Calculated properties

DFT-HSE06 gives $\mathrm{Si_{Pd}}$ (site 1 of 2) in D022 Pd$_{3}$Ta (substitution level 1/27) a substitution energy of 0.3 eV.
DFT-PBEsol predicts that AlInSe$_{2}$ [No. 9] has a volume of 26 Å³ per atom.
HISS predicts that Ba4Ga2O [P21/m] has a density of states within about 0.4 eV of the Fermi level of 0.603 states/eV per atom.
PET-OMat-S (machine-learned potential) gives Ga$_{2}$InLa$_{4}$ [No. 166] a volume of 30 Å³ per atom.
r²SCAN+rVV10 gives Pd$_{2}$Nb [No. 139] a volume of 16 Å³ per atom.
DFT (LDA) predicts that Si substituting for P in In3P2O8 [I-43d] (1 in 8) (remark: doubtful) has a net spin moment of the cell of 0.376 μB and a largest spin moment on one atom of 0.013 μB.
PBEsol+DMFT gives the MnKSb(100) surface [No. 129] (11.4 Å thick film) (remark: not the ground state) a largest lasting moment of a d shell in the paramagnet of 3.870 μB and a largest instantaneous moment of a d shell of 3.958 μB.
DFT-r2SCAN predicts that Al$_{8}$Mo$_{3}$ [No. 12] has a volume of 15 Å³ per atom.
N12-SX gives the CdCs$_{2}$AsH(100) surface [No. 11] (21.7 Å thick film) an electron affinity of 0.9 eV.
PBEsol+D3 gives Zn2CdHgTe2Se2 [C2] (remark: doubtful: it includes the strain energy of another functional's geometry) an energy of formation of -0.3 eV per atom.
SevenNet-l3i5 (machine-learned potential) predicts that ZrNi2In5 [I4/mmm] (remark: without LO-TO splitting) has a top optical phonon of 179 cm⁻¹.
BEEF-vdW gives the AgNiZr$_{4}$(101) surface [No. 124] (8.2 Å thick film) a work function of 3.7 eV.
DFT (LDA) gives a neutral Co vacancy in SrCoSi [P4/nmm] (24-atom cell, from the pure elements) (remark: doubtful: it includes the strain energy of another functional's geometry) a defect formation energy of 1.6 eV.
DFT-HSE06 predicts that $\mathrm{Ti_{Zn}}^{0}$ in ZnRh$_{9}$Ti$_{2}$ [No. 123] (calculated in a cell of 48 atoms) has a density of states within about 0.4 eV of the Fermi level of 0.569 states/eV per atom.
EAM (force field) predicts that Al$_{5}$CuNi$_{2}$ [No. 160] (remark: doubtful: it relaxed to a cell whose proportions differ from the given one's by over 8%) has a bulk modulus of 83 GPa.
rev-vdW-DF2 predicts that the (110) surface of Ba3Ga2 [C2/c] (18.4 Å film) has a work function of 2.3 eV.